Calculated properties

At the B2GP-PLYP-D3(BJ)//ωB97X-D3(BJ) level, the gas-phase dissociative ionization e⁻ + Ge(OH)(Me-amd) → Ge(OH)⁺ + Me-amd + 2 e⁻ (Me-amd: N,N'-dimethylacetamidinato) (remark: not checked against measurements) shows an Eth (thermochemical, 0 K) of 10.65 eV.
At the B2GP-PLYP-D3(BJ)//ωB97X-D3(BJ) level, the gas-phase ion-pair formation e⁻ + GeMe3(SiH3) → GeMe3⁺ + SiH3⁻ + e⁻ (remark: not checked against measurements) shows an Eth (thermochemical, 0 K) of 8.17 eV.
At the ωB97M-V//ωB97X-D3(BJ) level, the gas-phase dissociative ionization e⁻ + Mo(NtBu)2(NMe2)2 → Mo(NtBu)(NMe2)2⁺ + NtBu + 2 e⁻ (remark: not checked against measurements) shows an Eth (thermochemical, 0 K) of 10.37 eV.
At the r2SCAN-D4//ωB97X-D3(BJ) level, the gas-phase ion-pair formation e⁻ + RuCl(CO) → RuCl⁻ + CO⁺ + e⁻ (remark: not checked against measurements; a ground state's spin is unsure) shows an Eth (thermochemical, 0 K) of 14.60 eV.
At the r2SCAN-D4//ωB97X-D3(BJ) level, the gas-phase ion-pair formation e⁻ + BMe2(OMe) → BMe(OMe)⁺ + CH3⁻ + e⁻ (remark: not checked against measurements) shows an Eth (thermochemical, 0 K) of 10.02 eV.
At the PBE0-D3(BJ)//ωB97X-D3(BJ) level, the gas-phase dissociative ionization e⁻ + SiMe2(OEt) → SiMe(OEt)⁺ + CH3 + 2 e⁻ (remark: not checked against measurements) shows an Eth (thermochemical, 0 K) of 9.98 eV.
At the B2GP-PLYP-D3(BJ)//ωB97X-D3(BJ) level, the gas-phase EI fragmentation CClBr3 + e⁻ → [CBr3]⁺ + Cl + 2e⁻ (remark: this method's mean absolute error is over its lab check's limit) shows an Eth (thermochemical, 0 K) of 10.58 eV.
According to ωB97M-V//ωB97X-D3(BJ), the gas-phase dissociative ionization e⁻ + InMe(OH)2 → In(OH)2⁺ + CH3 + 2 e⁻ (remark: not checked against measurements) has an Eth (thermochemical, 0 K) of 10.38 eV.
According to B2GP-PLYP-D3(BJ)//ωB97X-D3(BJ), the gas-phase dissociative electron attachment e⁻ + Al(OH) → Al + OH⁻ (remark: not checked against measurements) has an Eth (thermochemical, 0 K) of 3.84 eV.
According to r2SCAN-D4//ωB97X-D3(BJ), the gas-phase dissociative electron attachment e⁻ + RuCp(SiH3)(CO)2 → Ru(SiH3)(CO)2⁻ + Cp (remark: not checked against measurements) has an Eth (thermochemical, 0 K) of 2.27 eV.
According to B2GP-PLYP-D3(BJ)//ωB97X-D3(BJ), the gas-phase dissociative ionization e⁻ + SiF(NMe2)3 → Si(NMe2)3 + F⁺ + 2 e⁻ (remark: not checked against measurements) has an Eth (thermochemical, 0 K) of 24.33 eV.
According to PBE0-D3(BJ)//ωB97X-D3(BJ), dissociative ionization of gaseous GaFBr into GaF + Br⁺ + 2 e⁻ by electron impact (remark: not checked against measurements) has an Eth (thermochemical, 0 K) of 13.20 eV.
At the r2SCAN-D4//ωB97X-D3(BJ) level, the gas-phase dissociative ionization e⁻ + Ta(OMe)4 → Ta(OMe)3 + OCH3⁺ (rearranged) + 2 e⁻ (remark: not checked against measurements) shows an Eth (thermochemical, 0 K) of 11.39 eV.
According to B2GP-PLYP-D3(BJ)//ωB97X-D3(BJ), the gas-phase dissociative electron attachment e⁻ + IrOF2 → IrOF⁻ + F (remark: not checked against measurements) has an Eth (thermochemical, 0 K) of 0.77 eV.
At the CCSD(T)//ωB97X-D3(BJ) level, the gas-phase dissociative electron attachment e⁻ + GaCpMe → GaCp + CH3⁻ (remark: not checked against measurements) shows an Eth (thermochemical, 0 K) of 0.19 eV.
At the ωB97M-V//ωB97X-D3(BJ) level, the gas-phase dissociative electron attachment e⁻ + Ni(CO)3(OH2) → Ni(CO)2(OH2)⁻ (as loosely held pieces) + CO (remark: not checked against measurements; the double hybrid and the other functionals disagree) shows an Eth (thermochemical, 0 K) of 0.57 eV.
At the ωB97M-V//ωB97X-D3(BJ) level, the gas-phase EI fragmentation GaFI + e⁻ → [GaF]⁺ + I + 2e⁻ (remark: not checked against measurements) shows an Eth (thermochemical, 0 K) of 11.23 eV.
According to r2SCAN-D4//ωB97X-D3(BJ), the gas-phase dissociative electron attachment e⁻ + In(C5Me5)Me2 → In(C5Me5)Me⁻ (rearranged) + CH3 (remark: not checked against measurements; a structure keeps a stray imaginary mode) has an Eth (thermochemical, 0 K) of 0.61 eV.
According to B2GP-PLYP-D3(BJ)//ωB97X-D3(BJ), the gas-phase ion-pair formation e⁻ + TaF3(OH) → TaF3⁺ + OH⁻ + e⁻ (remark: not checked against measurements) has an Eth (thermochemical, 0 K) of 11.20 eV.
According to PBE0-D3(BJ)//ωB97X-D3(BJ), the gas-phase EI fragmentation NF2Br + e⁻ → [NF2]⁺ + Br + 2e⁻ (remark: not checked against measurements) has an Eth (thermochemical, 0 K) of 12.65 eV.
According to B2GP-PLYP-D3(BJ)//ωB97X-D3(BJ), the gas-phase dissociative ionization e⁻ + SiEt2Cl2 → SiEt2Cl⁺ + Cl + 2 e⁻ (remark: not checked against measurements) has an Eth (thermochemical, 0 K) of 11.39 eV.
According to ωB97M-V//ωB97X-D3(BJ), the gas-phase dissociative electron attachment e⁻ + Si(OMe)3(OPh) → Si(OMe)3⁻ + OPh (remark: not checked against measurements) has an Eth (thermochemical, 0 K) of 3.11 eV.
According to B2GP-PLYP-D3(BJ)//ωB97X-D3(BJ), the gas-phase dissociative ionization e⁻ + GeMe3(SMe) → GeMe3 + SMe⁺ + 2 e⁻ (remark: not checked against measurements) has an Eth (thermochemical, 0 K) of 12.53 eV.
At the PBE0-D3(BJ)//ωB97X-D3(BJ) level, the gas-phase ion-pair dissociation e⁻ + COS → CS⁺ + O⁻ + e⁻ (remark: not checked against measurements) shows an Eth (thermochemical, 0 K) of 17.13 eV.
According to ωB97M-V//ωB97X-D3(BJ), the gas-phase dissociative electron attachment e⁻ + SiH3O → SiH3 + O⁻ (parent molecule: siloxy radical) (remark: not checked against measurements) has an Eth (thermochemical, 0 K) of 3.19 eV.
According to r2SCAN-D4//ωB97X-D3(BJ), the gas-phase dissociative ionization e⁻ + SiHMe2 → SiHMe⁺ + CH3 + 2 e⁻ (remark: not checked against measurements) has an Eth (thermochemical, 0 K) of 10.95 eV.
According to PBE0-D3(BJ)//ωB97X-D3(BJ), dissociative ionization of gaseous SnH2(NH2)2 into SnH(NH2)2 + H⁺ + 2 e⁻ by electron impact (remark: not checked against measurements) has an Eth (thermochemical, 0 K) of 16.53 eV.
At the CCSD(T)//ωB97X-D3(BJ) level, the reaction AlCl(NH3)(g) + e⁻ → AlCl⁻(g) + NH3(g) (remark: not checked against measurements) shows an Eth (thermochemical, 0 K) of 0.29 eV.
At the ωB97M-V//ωB97X-D3(BJ) level, the gas-phase ion-pair formation e⁻ + SiCl3(Me-amd) → SiCl3⁻ + Me-amd⁺ (rearranged) + e⁻ (Me-amd: N,N'-dimethylacetamidinato) (remark: not checked against measurements) shows an Eth (thermochemical, 0 K) of 9.56 eV.
According to B2GP-PLYP-D3(BJ)//ωB97X-D3(BJ), the gas-phase dissociative electron attachment e⁻ + HfCl4(thf) → HfCl3(thf)⁻ + Cl (thf: tetrahydrofuran) (remark: not checked against measurements) has an Eth (thermochemical, 0 K) of 4.50 eV.
According to ωB97M-V//ωB97X-D3(BJ), the gas-phase dissociative electron attachment e⁻ + AlMe2(SH) → AlMe2 + SH⁻ (remark: not checked against measurements) has an Eth (thermochemical, 0 K) of 2.02 eV.
According to B2GP-PLYP-D3(BJ)//ωB97X-D3(BJ), the gas-phase dissociative electron attachment e⁻ + AsH2(tBu) → AsH(tBu)⁻ + H (remark: not checked against measurements) has an Eth (thermochemical, 0 K) of 2.00 eV.